DFT results

## ZrVI6 (P-31m, trigonal), P = 4 GPa
PBEsol0 results
remark: not the ground state
net magnetization: 0.38 Bohr magnetons per atom

## Ti2Pt2GeSi (R3m, rhombohedral), -2.25% strain along [0001], no Poisson relaxation
DFT-PBEsol results
ΔE vs. the undeformed cell: 8.424 meV atom⁻¹
uniaxial stress (+ tensile, − compressive): -7.017 GPa